Q: What does ωB97M-V/SMD//B3LYP-D4 with no outer waters give for the dication [Rh(OH)(H<sub>2</sub>O)<sub>5</sub>]²⁺ in water (octahedral, S = 0)?
A: The Wiberg bond order from Rh to hydroxide is 0.61, the lowest Wiberg bond order from Rh to water is 0.24 and the highest Wiberg bond order from Rh to water is 0.35.